First-principles data

We ran DFT-PBEsol on a neutral Ti vacancy (site 2 of 2) in ZrTi3Si8 [Amm2] (36-atom cell, from the pure elements) and found that its formation energy is 2.89 eV.
We ran r2SCAN+rVV10 on the (100) surface of Y2Pd2Pb [P4/mbm] (11.6 Å film) (remark: doubtful: it includes the strain energy of another functional's geometry) and found that its surface energy is 1.42 J/m2.
We ran DFT-PBEsol on orthorhombic Co2PtSi6 [Immm] and found that its lattice constant a is 3.813 Å, its lattice constant b is 5.594 Å, its lattice constant c is 11.43 Å, its density is 6.561 g/cm³, its mean distance to the nearest neighbour is 2.324 Å and its shortest distance between two atoms is 2.298 Å.
We ran DFT-PBEsol on orthorhombic GaMn2B [Pmn2_1] and found that its volume is 11.0 Å³/atom.